Simulation summary

Crystal; System; Functional; Remark; Log10 of the uptake rate on Ru(0001) over that on SiOCH (150 °C); Log10 of the uptake rate on Ru(0001) over that on SiOCH (250 °C); Log10 of the uptake rate on Ru(0001) over that on SiOCH (350 °C)
bare Ru(0001) versus methylated amorphous SiO2 (a model of SiOCH), with 2.8 Si-CH3 and 1.4 OH per nm²; "initial uptake of bis(2,4-dimethylpentadienyl)ruthenium after the inhibitor acetic acid (100 Pa; a layer with a one-molecule gap in each cell wherever it stays, which leaves SiOCH with none), precursor at 10 Pa"; transition-state theory on rev-vdW-DF2//r²SCAN+rVV10 (no better than guessing on published processes); "this method missed its lab check on sticking probabilities; first steps on ideal surfaces, not a film's selectivity; one patch of a glass that a learned potential made; the slab may have a lower form; this approach missed its lab check on selectivity; uptake on Ru(0001) is rough; uptake on SiOCH may be too low"; -12.7; -10.7; -9.3